AM05 run on K₂H₂Te (C2/c, No. 15) (remark: without LO-TO splitting) finished: highest-frequency Γ mode without LO–TO splitting = 3912 cm⁻¹
rev-vdW-DF2 run on AsGaO₃ (P4mm, No. 99) (remark: without LO-TO splitting) finished: highest-frequency Γ mode without LO–TO splitting = 694 cm⁻¹